Calculated properties

| Formula | Symmetry | Method | Result |
|---|---|---|---|
| SrCaPtAg intermetallic | #38 | r²SCAN | platinum 5d occupation number per atom 9.5; centre of gravity of the occupied Pt 5d states with respect to the Fermi energy -2.58 eV; silver 4d occupation number per atom 9.9; centre of gravity of the occupied Ag 4d states with respect to the Fermi energy -5.29 eV |
| LiNa₂K₃PoO₆ | #9 | r²SCAN | potassium 3p occupation number per atom 6.0; occupied K 3p band centre relative to the VBM -12.32 eV; polonium 6p occupation number per atom 1.4; occupied Po 6p band centre relative to the VBM -3.84 eV; oxygen 2p occupation number per atom 5.2; occupied O 2p band centre relative to the VBM -1.22 eV |
| rhodium bismuth antimonide (Rh₂BiSb) | #187 | r²SCAN | antimony 5s occupation number per atom 1.6; centre of gravity of the occupied Sb 5s states with respect to the Fermi energy -10.11 eV; antimony 5p occupation number per atom 3.1; centre of gravity of the occupied Sb 5p states with respect to the Fermi energy -3.99 eV |
| Y₂BC₂ | #139 | r²SCAN | yttrium 4d occupation number per atom 1.8; boron 2p occupation number per atom 2.4; carbon 2p occupation number per atom 3.4; centre of gravity of the occupied C 2p states with respect to the Fermi energy -3.39 eV |
| Hf₂VFe₃ intermetallic | #166 | r²SCAN | hafnium 5d occupation number per atom 3.2; centre of gravity of the occupied Hf 5d states with respect to the Fermi energy -2.21 eV; vanadium 3d occupation number per atom 3.9; centre of gravity of the occupied V 3d states with respect to the Fermi energy -2.02 eV; iron 3d occupation number per atom 6.7; centre of gravity of the occupied Fe 3d states with respect to the Fermi energy -2.61 eV |
| Ga₃In₁₄Pt₂O₈F₁₅ | #148 | r²SCAN | fluorine 2p occupation number per atom 5.5; occupied F 2p band centre relative to the VBM -4.57 eV |
| lanthanum magnesium gallium selenide (La₃MgGaSe₇) | #173 | r2SCAN+rVV10 | lanthanum 5d occupation number per atom 1.8; lanthanum 4f occupation number per atom 0.2; occupied La 4f band centre relative to the VBM -1.42 eV; gallium 4s occupation number per atom 1.0; occupied Ga 4s band centre relative to the VBM -7.18 eV; gallium 4p occupation number per atom 1.8 |
| La3Au4In2 | C2/m | r²SCAN | lanthanum 5d occupation number per atom 2.1; centre of gravity of the occupied La 5d states with respect to the Fermi energy -2.49 eV; lanthanum 4f occupation number per atom 0.2; centre of gravity of the occupied La 4f states with respect to the Fermi energy -1.85 eV; gold 5d occupation number per atom 9.6; centre of gravity of the occupied Au 5d states with respect to the Fermi energy -4.81 eV |
| Ti2NbPt3 | Imma | r²SCAN | titanium 3d occupation number per atom 2.8; centre of gravity of the occupied Ti 3d states with respect to the Fermi energy -2.12 eV; niobium 4d occupation number per atom 4.3; centre of gravity of the occupied Nb 4d states with respect to the Fermi energy -2.52 eV; platinum 5d occupation number per atom 8.8; centre of gravity of the occupied Pt 5d states with respect to the Fermi energy -4.19 eV |
| C₁₅H₁₆IN₃O₅ | #2 | r2SCAN+rVV10 | nitrogen 2p occupation number per atom 3.1; occupied N 2p band centre relative to the VBM -4.34 eV; iodine 5p occupation number per atom 5.0; occupied I 5p band centre relative to the VBM -0.82 eV |
| Na2YNpO6 | P21/c | r²SCAN | oxygen 2p occupation number per atom 4.7; occupied O 2p band centre relative to the VBM -1.76 eV |
| Y₄Co₃Ni intermetallic | #25 | r²SCAN | yttrium 4d occupation number per atom 2.1; centre of gravity of the occupied Y 4d states with respect to the Fermi energy -1.85 eV; cobalt 3d occupation number per atom 7.9; centre of gravity of the occupied Co 3d states with respect to the Fermi energy -2.06 eV; nickel 3d occupation number per atom 8.9; centre of gravity of the occupied Ni 3d states with respect to the Fermi energy -2.06 eV |